Computed values

| crystal | symmetry | case | method | remark | result | measured |
|---|---|---|---|---|---|---|
| Li2ThBi2 | P-3m1 | at 1 GPa | r2SCAN | - | directionally averaged hole effective mass (harmonic mean) 0.290 m0 | - |
| Bi2ScHf3As2 | P3m1, No. 156 | - | optB88-vdW | - | atomic volume 23.2 Å³ per atom | - |
| MgK2Br2Cl2 | I4/mmm, No. 139 | - | PET-MAD-S 1.6 (machine-learned potential) | - | K_0 23 GPa | - |
| Y2NiO4 | I4/mmm | - | r2SCAN | doubtful | directionally averaged hole effective mass (harmonic mean) 0.778 m0 | - |
| Cu6Ag6RuCo3 | Pm, No. 6 | -0.5% uniaxial strain parallel to [100] | PBEsol+DMFT | - | maximum dynamically screened moment of a d shell in the paramagnetic state 1.395 μB; largest unscreened (instantaneous) d-shell local moment 1.790 μB; m*/m_band 3.356 | - |
| CoBaAgH6 | F-43m, No. 216 | - | HSE06 | - | computed direct band gap 4.457 eV | - |
| Li3AsO4 | P-43n | -3% biaxial strain in the (001) plane | PBEsol | - | atomic volume 9.8 Å³ per atom | - |
| beta-copper diarsenate | - | -1.6% uniaxial strain parallel to [001] | r2SCAN | - | length of lattice vector a 7.198 Å; unit-cell edge length b 8.290 Å; lattice parameter c 4.827 Å; density 4.786 g/cm^3; mean NN distance 1.728 Å; shortest Cu–neighbor distance in the first coordination shell 1.921 Å | unstrained Cu2As2O7 (monoclinic): density = 4.67 g/cm³ |
| CaNaClBr2 | Cmcm, No. 63 | - | PBEsol | - | K_0 23 GPa | - |
| BiSr2TlO5 | Immm, No. 71 | - | HSE06 | - | ΔH_f -1.74 eV/atom | - |
| Ni3Cr3Ca2SrP6 | F222, No. 22 | under an applied pressure of 6 GPa | r2SCAN | - | atomic volume 15.1 Å³ per atom | - |
| YLu5Ru4Ni2 | I4/mmm | at 4.5 GPa | HSE06 | - | computed bandgap 0.00 eV | - |